DFT results

Compound; Symmetry; Case; Method; Remark; Axial ¹⁸⁹Os hyperfine coupling b (A∥ = a + 2b) [MHz]
wurtzite zinc monoxide; P63mc; substitutional Os impurity at the Zn site, charge +1, spin 3/2, about Cs symmetry, nucleus: Os with 5 O at 1.96 to 2.25 Å, part of the defect and with the most spin; r²SCAN on HSE06 geometries; "transition-metal guests' couplings missed their lab check; the ground state is unsure; the orbital term is left out, and may be large; the isotropic part lacks core polarization; in a test radical the isotropic part was over 25% off the all-electron value"; 28.0
wurtzite aluminium nitride; -; substitutional Os impurity at the Al site, charge +3, spin 1, about C3v symmetry, nucleus: Os with 4 N at 1.86 to 1.90 Å, part of the defect and with the most spin; DD-PBE0 on HSE06 geometries; "transition-metal guests' couplings missed their lab check; the orbital term is left out, and may be large; the isotropic part lacks core polarization"; 15.0